We ran HSE06 on r²SCAN+rVV10 geometries on polar orthorhombic (Pca21) HfO2 with Y on 3.12% of the cation sites and H on 1.56% of the anion sites (fully relaxed at zero stress, one Hf31YO63H special quasirandom structure, uniform switching path that exchanges the polar and spacer layers) (remark: another path to the same state is lower) and found that its calculated bandgap energy (at the transition state) is 6.39 eV. We ran RPBE//rev-vdW-DF2 on H atom transfer from adsorbed CH2C to the Al-terminated Ni2Al3(10-11) surface, leaving CHC* (remark: not checked against measurements) and found that its ΔE_r (each adsorbed species calculated separately) is 0.65 eV.